First-principles data

Crystal & System & Theory & Remark & C_Q(¹⁷O) [MHz] \\
\hline
a-InGaZnO$_{4}$ (low density, 5.24 g/cc) & O atom (bonded to 2 In and 1 Ga; 3.21 Å from the defect) at an O vacancy holding one H (charge -1; as H on metal; the missing O was bonded to 2 In and 1 Zn; nearest metals In at 1.6 Å, In at 1.8 Å, Zn at 2.2 Å, Zn at 2.6 Å and In at 3.4 Å) & HSE06 on r2SCAN geometries & such values missed their lab check; a learned potential made the glass; metals trap two of the electrons, and in HSE06 such forms are almost never as stable as charge +1 & 4.07 \\